Computed values

crystal  system  functional  remark  result
amorphous Ta39Al14N47 with one added In atom  inserted into the largest voids, then relaxed, average over sites  PBEsol on r2SCAN geometries  the same calculation in r2SCAN missed its lab check; a learned potential made the glass; other atoms move most in some hops; single hops understate the barrier to diffusion  E_m of the easiest single hop 1.90 eV; transition-state solution energy for the easiest hop, relative to bulk indium 4.33 eV
single interstitial V atom in a-Ta50Si20N30  inserted into the largest voids, then relaxed, average over sites  RPBE on r2SCAN geometries  the same calculation in r2SCAN missed its lab check; a learned potential made the glass; single hops understate the barrier to diffusion  E_m of the easiest single hop 1.39 eV
amorphous Ta50C25N25 with one added Hf atom  inserted into the largest voids, then relaxed, average over sites  RPBE on r2SCAN geometries  the same calculation in r2SCAN missed its lab check; a learned potential made the glass; some hops end in hardly any well; single hops understate the barrier to diffusion  E_m of the easiest single hop 2.32 eV; transition-state solution energy for the easiest hop, relative to bulk hafnium 1.45 eV
amorphous WSi2 with one added Zn atom  inserted into the largest voids, then relaxed, average over sites  r²SCAN  this method missed its lab check; a learned potential made the glass; some hops end in hardly any well; the glass settled further at some sites; other atoms move most in some hops; single hops understate the barrier to diffusion  E_m of the easiest single hop 0.99 eV; transition-state solution energy for the easiest hop, relative to bulk zinc 1.22 eV
amorphous Cu50Zr50 with one added Sn atom  inserted into the largest voids, then relaxed, average over sites  RPBE on r2SCAN geometries  the same calculation in r2SCAN missed its lab check; a learned potential made the glass; other atoms move most in some hops; single hops understate the barrier to diffusion  E_m of the easiest single hop 1.04 eV
an extra Ti atom in amorphous ZrB2  relaxed from the largest voids, mean over sites  PBEsol on r2SCAN geometries  the same calculation in r2SCAN missed its lab check; a learned potential made the glass; some hops end in hardly any well; single hops understate the barrier to diffusion  E_m of the easiest single hop 2.49 eV; transition-state solution energy for the easiest hop, relative to bulk titanium 2.33 eV
amorphous Ru72B28 with one added Au atom  inserted into the largest voids, then relaxed, average over sites  RPBE on r2SCAN geometries  the same calculation in r2SCAN missed its lab check; a learned potential made the glass; some hops end in hardly any well; single hops understate the barrier to diffusion  E_m of the easiest single hop 2.25 eV
amorphous Ta50N32O18 with one added Re atom  inserted into the largest voids, then relaxed, average over sites  r²SCAN  this method missed its lab check; a learned potential made the glass; the glass settled further at some sites; single hops understate the barrier to diffusion  E_m of the easiest single hop 1.51 eV; transition-state solution energy for the easiest hop, relative to bulk rhenium 3.13 eV
an extra B atom in amorphous W4N  relaxed from the largest voids, mean over sites  r²SCAN  this method missed its lab check; a learned potential made the glass; single hops understate the barrier to diffusion  E_m of the easiest single hop 1.01 eV; transition-state solution energy for the easiest hop, relative to bulk boron 1.00 eV
amorphous Ru72B28 with one added B atom  inserted into the largest voids, then relaxed, average over sites  PBEsol on r2SCAN geometries  the same calculation in r2SCAN missed its lab check; a learned potential made the glass; single hops understate the barrier to diffusion  E_m of the easiest single hop 1.12 eV
an extra Li atom in amorphous Ta4N  relaxed from the largest voids, mean over sites  r²SCAN  this method missed its lab check; a learned potential made the glass; other atoms move most in some hops; single hops understate the barrier to diffusion  E_m of the easiest single hop 1.91 eV; transition-state solution energy for the easiest hop, relative to bulk lithium 2.25 eV
amorphous Ta40W35Si25 with one added Sb atom  inserted into the largest voids, then relaxed, average over sites  PBEsol on r2SCAN geometries  the same calculation in r2SCAN missed its lab check; a learned potential made the glass; single hops understate the barrier to diffusion  E_m of the easiest single hop 1.79 eV
amorphous W50Si20N30 with one added Y atom  inserted into the largest voids, then relaxed, average over sites  RPBE on r2SCAN geometries  the same calculation in r2SCAN missed its lab check; a learned potential made the glass; other atoms move most in some hops; a lower path may be missing; single hops understate the barrier to diffusion  E_m of the easiest single hop 2.10 eV
amorphous Ta4N with one added Re atom  inserted into the largest voids, then relaxed, average over sites  RPBE on r2SCAN geometries  the same calculation in r2SCAN missed its lab check; a learned potential made the glass; other atoms move most in some hops; single hops understate the barrier to diffusion  E_m of the easiest single hop 2.01 eV; transition-state solution energy for the easiest hop, relative to bulk rhenium 1.91 eV
amorphous Ir45Ta55 with one added Na atom  inserted into the largest voids, then relaxed, average over sites  RPBE on r2SCAN geometries  the same calculation in r2SCAN missed its lab check; a learned potential made the glass; single hops understate the barrier to diffusion  E_m of the easiest single hop 1.43 eV
an extra Sb atom in amorphous Ta50C25N25  relaxed from the largest voids, mean over sites  PBEsol on r2SCAN geometries  the same calculation in r2SCAN missed its lab check; a learned potential made the glass; other atoms move most in some hops; single hops understate the barrier to diffusion  E_m of the easiest single hop 2.49 eV; transition-state solution energy for the easiest hop, relative to bulk antimony 4.16 eV
amorphous W2C with one added P atom  inserted into the largest voids, then relaxed, average over sites  RPBE on r2SCAN geometries  the same calculation in r2SCAN missed its lab check; a learned potential made the glass; the glass settled further at some sites; single hops understate the barrier to diffusion  E_m of the easiest single hop 1.57 eV